compound & case & functional & remark & quadrupole coupling C_Q of ⁶⁷Zn [MHz] \\
\hline
underdense amorphous InGaZnO4 of density 5.53 g/cm³ & Zn atom (bonded to 5 O at 1.95 to 2.31 Å), non-defective cell, melt-quench realization 2 & LAK on r2SCAN geometries & such values missed their lab check; a learned potential made the glass & -23.1 \\
amorphous In-Ga-Zn oxide (In:Ga:Zn = 5:1:3) & Zn atom (bonded to 4 O; 3.73 Å from the defect) at an O vacancy holding two H (charge +2; as one H on metal and a hydroxyl; the missing O was bonded to 3 In and 1 Zn; nearest metals In at 2.0 Å, In at 2.5 Å, In at 2.6 Å, Zn at 2.6 Å and In at 3.6 Å) & LAK on r2SCAN geometries & such values missed their lab check; a learned potential made the glass; the sign means little, as η is near 1 & 24.0 \\
amorphous In-Ga-Zn-O (In:Ga:Zn = 1:1:2) & Zn atom (bonded to 3 O; to 4 O without the defect; 2.17 Å from the defect) at an O vacancy (charge 0; the missing O was bonded to 1 In, 1 Ga and 2 Zn; nearest metals In at 1.5 Å, Zn at 2.2 Å, Zn at 2.3 Å, Ga at 2.7 Å and Zn at 3.5 Å) & HSE06 on r2SCAN geometries & such values missed their lab check; a learned potential made the glass & -19.0 \\
amorphous In-Ga-Zn-O (In:Ga:Zn = 1:3:6) & Zn atom (bonded to 4 O; 3.62 Å from the defect) (the higher in coupling of 2 such) at interstitial H (charge +1; as a hydroxyl; nearest metals Zn at 2.2 Å, Zn at 2.4 Å, Zn at 2.4 Å, Ga at 2.6 Å and Zn at 2.8 Å) & HSE06 on r2SCAN geometries & such values missed their lab check; a learned potential made the glass; includes a lasting rearrangement of the glass & 31.8 \\